Calculated properties

GGA-PBEsol predicts that SrCu<sub>2</sub>Al<sub>2</sub>Si (Cmmm) has a modulus of rigidity (G) of 55 GPa and a Young modulus of 137 GPa.
r2SCAN+rVV10 gives LiBe<sub>2</sub>GaSe<sub>4</sub> (Pmn2<sub>1</sub>) a modulus of rigidity (G) of 33 GPa and a Young modulus of 84 GPa.
r2SCAN+U gives Li3VO4 (I-42m) a modulus of rigidity (G) of 39.1 GPa and a Young modulus of 99.1 GPa.
GGA-PBEsol gives BaZnP<sub>2</sub>Se<sub>6</sub> (P2<sub>1</sub>) a modulus of rigidity (G) of 7 GPa and a Young modulus of 20 GPa.
r²SCAN gives MgHf<sub>2</sub>Os (Fm-3m) a modulus of rigidity (G) of 68 GPa and a Young modulus of 177 GPa.
r²SCAN predicts that CaLa(O<sub>2</sub>)<sub>2</sub>F (Cm) has a modulus of rigidity (G) of 37 GPa and a Young modulus of 95 GPa.
r²SCAN predicts that MgZr6In (Fm-3m) has a modulus of rigidity (G) of 51 GPa and a Young modulus of 128 GPa.
GGA-PBEsol predicts that Ca5Tm10H4O10F16 (P-3m1) has a modulus of rigidity (G) of 55 GPa and a Young modulus of 141 GPa.